GaN, H_{i}, charge 0, spin 1/2, about C3v symmetry, nucleus: Ga with 4 N at 1.95 to 1.98 Å and 1 H at 2.05 Å, 2.05 Å from the atom with the most spin, mean of 3 alike
functional: PBEsol on HSE06 geometries
remark: this charge is never the stable one
⁶⁹Ga quadrupole coupling constant: 5.51 MHz
∫(ρ↑ − ρ↓) dV over the atom's Voronoi cell: 0.004 electrons